At the r²SCAN+rVV10 level, Ra2AmS6 (space group P4_2/nmc, No. 137) shows a magnetic moment of 0.56 μ_B/atom.
At the r²SCAN level, Li4Mn3HfS8 (space group R-3m, No. 166) shows a magnetic moment of 0.24 μ_B/atom.
At the r²SCAN level, Cu2MnSnTe2S2 (space group C2, No. 5) shows a magnetic moment of 0.00 μ_B/atom.
According to r²SCAN+U, Cs2ZnFe3F12 (space group C2/m) has a magnetic moment of 0.22 μ_B/atom.
According to r²SCAN, Ti5Ta2Pd (space group Fmm2, No. 42) has a magnetic moment of 0.02 μ_B/atom.
At the r²SCAN level, La4RhSi3 (space group Pmm2, No. 25) shows a magnetic moment of 0.14 μ_B/atom.
According to r²SCAN+rVV10, CsNpSn2Br8 (space group P-1, No. 2) has a magnetic moment of 0.33 μ_B/atom.
At the r²SCAN+rVV10 level, AmAtF (space group P4/nmm) shows a magnetic moment of 0.00 μ_B/atom.
According to r²SCAN+rVV10, Tl2UTe3 (space group C2/m) has a magnetic moment of 0.00 μ_B/atom.
According to r²SCAN, Mg2InIrO6 (space group R3, No. 146) has a magnetic moment of 0.00 μ_B/atom.
At the r²SCAN level, Ti10CuSn7 (space group P-31m) shows a magnetic moment of 0.00 μ_B/atom.
At the r²SCAN+rVV10 level, Nb3Cl8 (space group P-3m1) shows a magnetic moment of 0.00 μ_B/atom.
According to r²SCAN+U+rVV10, Tl6Mn3Br14 (space group P1, No. 1) has a magnetic moment of 0.22 μ_B/atom.
According to r²SCAN, Gd2HfO5 (space group C2/c) has a magnetic moment of 0.00 μ_B/atom.
At the r²SCAN+U level, CrNb2O6 (space group C2/m) shows a magnetic moment of 0.00 μ_B/atom.
At the r²SCAN level, Co3Ir (space group Pmmn, No. 59) shows a magnetic moment of 1.61 μ_B/atom.
According to r²SCAN+U, Ba2CoRuO6 (space group I4/mmm) has a magnetic moment of 0.00 μ_B/atom.
According to r²SCAN, VFeAl (space group I4mm, No. 107) has a magnetic moment of 0.23 μ_B/atom.
At the r²SCAN level, Ti2Mn3Sb2 (space group R3m, No. 160) shows a magnetic moment of 0.96 μ_B/atom.
At the r²SCAN level, Sc5Mg4 (space group I4/mmm, No. 139) shows a magnetic moment of 0.00 μ_B/atom.
According to r²SCAN, ScHfFeRu (space group F-43m, No. 216) has a magnetic moment of 0.00 μ_B/atom.
According to r²SCAN, EuGeN2 (space group I-42d, No. 122) has a magnetic moment of 1.75 μ_B/atom.
At the r²SCAN level, Fe6NiRh5 (space group Immm, No. 71) shows a magnetic moment of 2.14 μ_B/atom.
According to r²SCAN, Np(P2S6)2 (space group I4_1/a, No. 88) has a magnetic moment of 0.18 μ_B/atom.